Task: estimate the r²SCAN+D4+SOC result for trigonal InGaSeTe (P3m1) (-1.5% (0001) biaxial strain, out-of-plane dimension fixed).
Answer: strain energy E_s 3.984 meV per atom and mean biaxial stress (tension positive) -1.456 GPa

Q: What does DFT-r2SCAN give for tetragonal K2AgSbO4 (I-4) (+2% (001) biaxial strain, out-of-plane dimension fixed)?
A: The strain energy E_s is 4.994 meV per atom and the mean biaxial stress (tension positive) is 2.079 GPa.